Computed values

- hexagonal LaMg$_4$Cu (P$\bar{6}$2m), cell and coordinates from the r²SCAN meta-GGA: hybrid DFT (HSE06) G/A (ballistic) across (0001) 0.594 ×10¹⁵ S/m², G/A (ballistic) across (10$\bar{1}$0) 0.248 ×10¹⁵ S/m², G/A (ballistic) across (11$\bar{2}$0) 0.251 ×10¹⁵ S/m², G/A (ballistic) across (10$\bar{1}$1) 0.551 ×10¹⁵ S/m²
- Ca (single atom) / free-standing pristine 1L 1T-HfS$_2$, where the atom settles on the sheet: r2SCAN+rVV10 (remark: this method missed its lab check) distance from the sheet's mid-plane 3.01 Å
- diamond cubic Si (Fd-3m), Au on Si's site next to N on Si's site, charge +1, spin 1/2, about C1 symmetry, nucleus: Si with 3 Si at 2.33 to 2.36 Å and 1 Au at 2.42 Å, with the most spin: DD-PBE0 on HSE06 geometries (remark: the isotropic part lacks core polarization) isotropic HFCC of ²⁹Si -53.4 MHz, ²⁹Si anisotropic HFCC A$_{aniso}$ (A∥ = A$_{iso}$ + 2A_aniso) -23.2 MHz
- polar dissociation of an isolated GaH$_2$(OH) molecule to GaH$_2$⁺ and OH⁻ by electron impact: CCSD(T)//ωB97X-D3(BJ) (remark: not checked against measurements) thermochemical reaction threshold ΔE(0 K) 9.89 eV
- the aqueous equilibrium [B(OH)3] + H2O2 ⇌ [B(HO2)(OH)2] + H2O, ligand, in any protonation state: peroxide: PBE0-D3(BJ)/SMD//B3LYP-D4 with no outer waters (remark: not checked against measurements, and ωB97M-V/SMD's mean absolute error on binding constants is 8.1 log units) log10(K$_{eq}$) at T = 25 °C -2.5
- H-covered Si(001)-(2×1) with rebonded SB step edges, apart from the reacting sites, reaction CH3* + H* → CH4(g) (recombinative desorption) at two neighbouring rebonded atoms at a step's foot (Ge-CH3 and Ge-H), surface cell area 4.73 nm²: r2SCAN+rVV10 (remark: not checked against measurements; a state with two lone dangling bonds may have a lower, spin-polarized form) energy of reaction to the separated products 1.33 eV, reaction energy with products still adsorbed 1.19 eV, desorption energy of the gaseous product 0.14 eV
- hydroxylated monoclinic ZrO2(-111), with 4.5 bridging OH per nm², MoCl5 adsorbed on a full inhibitor layer of trimethoxy(propyl)silane (bound by Si(nPr)(OMe)3 + H* → SiC5H13O2* + CH4O; 2.3 per nm²), 1.33 nm² cell, gas at 10 Pa: transition-state theory on HSE06-D3(BJ)//r2SCAN+rVV10 (remark: not checked against measurements; with estimated vibrations) log10 θ$_{eq}$ of the intact molecule at 400 °C, neglecting reactions -8.6
- wurtzite AlN with In on 4.17% of the cation sites and Gd on 4.17% of the cation sites, stress-free, one quasi-random Al44In2Gd2N48 cell, single domain: hybrid DFT (HSE06) (remark: the same calculation in r2SCAN+rVV10 missed its lab check) piezoelectric coefficient d$_{33}$ 6.0 pm/V, piezoelectric coefficient d$_{31}$ -2.5 pm/V, piezoelectric coefficient d$_{15}$ -3.1 pm/V, piezoelectric strain coefficient d33,f of a laterally clamped film, along c 4.38 pm/V
- wurtzite GaN with Be on 2.08% of the cation sites and O on 2.08% of the anion sites, zero stress, one Ga$_{47}$BeN$_{47}$O special quasirandom structure (SQS), single-domain: r2SCAN+rVV10 (remark: this method missed its lab check) piezoelectric coefficient d$_{33}$ 2.7 pm/V, piezoelectric coefficient d$_{31}$ -1.3 pm/V, piezoelectric coefficient d$_{15}$ -2.8 pm/V, piezoelectric strain coefficient d33,f of a laterally clamped film, along c 2.04 pm/V
- reaction NiI* → Ni* + I* on Ni-terminated δ-Ni2Si(100) (axes b < a < c): r2SCAN+rVV10//rev-vdW-DF2 (remark: the same calculation in rev-vdW-DF2 missed its lab check; no saddle was found on the path) peak energy of the proposed reaction pathway with respect to the adsorbed reactant 0.74 eV
- gaseous O2, name: oxygen: ωB97M-V//ωB97X-D3(BJ) adiabatic IE 12.24 eV, AEA 0.39 eV
- a-Si$_3$N$_4$ with 4.3 F/nm² and 4.3 NH/nm², reaction HfCp(NMe2)3 → Hf(C5H5)(NMe2)2* + NMe2* (opening one of the surface's Si-N bonds; HfCp(NMe2)3 = (cyclopentadienyl)tris(dimethylamido)hafnium), supercell area 1.16 nm², p$_{gas}$ = 10 Pa: transition-state theory on rev-vdW-DF2//r2SCAN+rVV10 (remark: this method missed its lab check on sticking probabilities; a higher saddle may lie on the way; crowded by its periodic images; its edge-sharing tetrahedra may be unusually reactive; one patch of a glass that a learned potential made; the adsorbed molecule has a nearly broken bond; the product can fall back, so it assumes a further step that takes 1 s; the saddle covers only part of the step; the slab has a lower form; with estimated vibrations) base-10 logarithm of the per-site net rate in s⁻¹ at 150 °C, assuming no competing reactions -8.8, base-10 logarithm of the per-site net rate in s⁻¹ at 250 °C, assuming no competing reactions -10.7, base-10 logarithm of the per-site net rate in s⁻¹ at 350 °C, assuming no competing reactions -12.1, base-10 logarithm of the per-site net rate in s⁻¹ at 450 °C, assuming no competing reactions -13.0
- clean TiN(100) surface, reaction MoF6 → MoF6* (between the inhibitors) at a full inhibitor layer of butanethiol (bound by BuSH → C4H9S* + ½ H2; 5.6 per nm²), less one molecule per cell,, supercell area 1.78 nm², p$_{gas}$ = 10 Pa: transition-state theory on optB88-vdW//r2SCAN+rVV10 (remark: not checked against measurements; from a constrained structure, not a true saddle; the inhibitors move aside, over an unknown barrier; the reference layer relaxed to a lower form; the top may be a constrained point on the way into the layer; with estimated vibrations) log10 k$_r$ (reverse reaction, k$_r$ in s⁻¹) at 400 °C -1.4, base-10 logarithm of the reactive sticking coefficient, 400 °C 0.0
- interstitial oxygen in amorphous indium gallium oxide (In:Ga = 1:1), site that forms a peroxide in charge state 0, with one O bonded to Ga at 1.90 Å and In at 2.18 and 2.53 Å and the other to In at 2.13 and 2.43 Å, E$_F$ at the CBM, referenced to ½O$_2$: DFT (r2SCAN) (remark: a learned potential made the glass; not checked against measurements, and a related check on crystals missed; a single hole may be bound too weakly; one site in one model) defect formation energy, q = -1 0.22 eV
- oxygen vacancy in low-density amorphous InGaZnO$_4$ (5.24 g/cm³), 168-atom cell, configuration 1, Fermi energy at the conduction band edge, ½O$_2$ reference: hybrid DFT (HSE06) (remark: a learned potential made the glass; not checked against measurements) formation energy of the energetically most favourable site, charge +2 2.77 eV, formation energy of the energetically most favourable site, charge 0 2.38 eV
- anatase TiO$_2$:P,N (2 P replacing Ti, 2 N replacing O, 8-formula-unit cell), lowest-energy configuration found, zero stress, space group P21: DFT-PBEsol (remark: not checked against measurements) lowest zone-center optical phonon frequency of the 24-atom cell without LO-TO splitting 78 cm⁻¹, highest Γ-point optical phonon frequency (24-atom cell, without LO-TO splitting) 1171 cm⁻¹